First-principles data

Compound, Case, Method, Remark, Mean energy of the second-lowest minority-spin V d level in the conduction band above the valence band edge [eV], Lower edge of the second-lowest minority-spin V d band in the conduction band relative to the VBM [eV], top of the second-lowest minority-spin d level of V in the conduction band relative to EV [eV], Occupation of the second-lowest minority-spin V d level in the CB [%], V projection of the second-lowest V d level in the minority-spin conduction band [%]
P42/mnm phase of SnO2 containing 1.1×10²¹ vanadium atoms per cm³ in place of 4.17% of its tin atoms, "non-SOC calculation, ordered array of neutral impurities, host at its undoped r2SCAN lattice constants", LAK on r2SCAN geometries, not checked against measurements, 3.85, 3.74, 3.96, 0.0, 72